Simulation summary

When YCu2Si2 (space group I4/mmm, No. 139) is calculated with phonons alone in PBEsol, at 300 K, the electron λ_mfp(300 K) is 17.8 nm. When LuSbTe (space group P4/nmm, No. 129) is calculated with phonons alone in PBEsol, at 300 K, the electron λ_mfp(300 K) is 15.6 nm.